r2SCAN gives LiCa2ScC4 (Immm) a V/N of 14.0 Å^3/atom.

r2SCAN predicts that orthorhombic Ca2ZnP2 (Ibam) has a V/N of 21.9 Å^3/atom.

HSE06 gives alpha-NaAlO2 (R-3m) a V/N of 9.4 Å^3/atom.

r²SCAN+rVV10 predicts that monoclinic MgGeI4 (P2/m) has a V/N of 35.0 Å^3/atom.

r2SCAN gives trigonal CuMg2TaO5 (P31m) a V/N of 11.2 Å^3/atom.

r2SCAN predicts that orthorhombic Ca3Ga2N4 (Pnnm) has a V/N of 13.8 Å^3/atom.

r2SCAN predicts that trigonal BaHfV2O8 (P-3m1) has a V/N of 16.6 Å^3/atom.

r2SCAN gives La4Mg (I4/m) a V/N of 34.2 Å^3/atom.

r2SCAN gives rhombohedral ThScPbBi (R3m) a V/N of 30.7 Å^3/atom.

PBEsol predicts that tetragonal ThCu2Si2 (I4/mmm) has a V/N of 16.2 Å^3/atom.

r2SCAN gives G-phase Sc6Ni7Al16 a V/N of 15.0 Å^3/atom.

PBEsol gives monoclinic La4Ac2B2N7 (C2/m) a V/N of 15.9 Å^3/atom.